Calculated properties

Pt$_{15}$Zn$_4$Sn (No. 123); DFT-r2SCAN; computed band gap: 0.00 eV